First-principles data

r2SCAN ΔSCF on r2SCAN+rVV10 geometries run on adsorbate-free Mo(110), surface Mo atom (bonded to 10 Mo, and to N of the adsorbate; 0.1 Å above the adsorbate-free surface's top heavy atom) beside intact adsorbed NH3, coverage 0.89 per nm² finished: Mo 3d5/2 core-level binding energy (CLBE, Fermi-level reference, aligned to one measured peak) = 227.85 eV, Mo 3d5/2 BE shift from the substrate signal = -0.04 eV, Mo 3d5/2 initial-state shift vs. the substrate line = 0.11 eV, final-state contribution to the Mo 3d5/2 core-level shift relative to the substrate peak = -0.15 eV